Formula, Space group, Case, Method, Volume [Å³ per atom]
ordered Sb2S1.5Te1.5, C2/m, -, r²SCAN+rVV10, 29.3
NbHf2IrO8, Cmm2, uniaxial strain ∥ [100]: -1.2%, PET-OMat-S (machine-learned potential), 12.1
AlBaGe, P-6m2, -, DFT-PBE, 28.7
Hf3Ti3C4Si2, P3m1, -, AM05, 13.0